Computed values

splitting of surface-bound SiBrCl2 into surface-bound SiCl2 and one bromine adatom on the molybdenum/silicon-terminated (110) face of tetragonal MoSi2 by harmonic transition-state theory on r2SCAN+rVV10//rev-vdW-DF2 (remark: the same calculation in rev-vdW-DF2 missed its lab check on barriers) -> log10 kf(200 °C) in s⁻¹ 12.9, log10 kf(300 °C) in s⁻¹ 12.9, log10 kf(400 °C) in s⁻¹ 12.9, log10 of the reverse rate coefficient in s⁻¹ per surface site at 300 °C, for unit coverages of the reacting species 10.0
reaction MoO2(acac)2* → MoO2(CH3C(O)CC(CH3)O)(acac)* + H* on Mo(110) precovered with 1.1 acac per nm², 1.75 nm² cell, acac: acetylacetonate by harmonic transition-state theory on RPBE//rev-vdW-DF2 (remark: the program warned about an electronic state; the barrier may be far too high, as the path may not begin at the reactant's lowest pose; the search may have missed a lower arrangement of the layer; may be too fast, as any rise to the separated fragments isn't counted) -> log10 kf(200 °C) in s⁻¹ 7.6, log10 kf(300 °C) in s⁻¹ 8.6, log10 kf(400 °C) in s⁻¹ 9.3
Ru(dmbd)(CO)3* → Ru(CH3C(CH)C(CH2)CH3)(CO)3* + H* on Ru(0001) + 3.8 CO/nm², 1.59 nm² cell, dmbd: 2,3-dimethylbutadiene by harmonic transition-state theory on RPBE//rev-vdW-DF2 (remark: a ligand is bound by another atom than usual; an adsorbed state may be short-lived; may be too fast, as any rise to the separated fragments isn't counted) -> log10 kf(200 °C) in s⁻¹ 9.9, log10 kf(300 °C) in s⁻¹ 10.5, log10 kf(400 °C) in s⁻¹ 10.9
the reaction Al(CH3CH(CH2)CH3)3* → Al(CH3CH(CH2)CH3)2* + CH3CH(CH2)CH3* on Al/Ru-terminated RuAl(110) by harmonic transition-state theory on optB88-vdW//rev-vdW-DF2 (remark: the same calculation in rev-vdW-DF2 missed its lab check on barriers) -> log10 kf(200 °C) in s⁻¹ 12.2, log10 kf(300 °C) in s⁻¹ 12.5, log10 kf(400 °C) in s⁻¹ 12.7, log10 of the reverse rate coefficient in s⁻¹ per surface site at 300 °C, for unit coverages of the reacting species 10.2, log10 of the reaction probability per gas-surface collision at 300 °C 0.0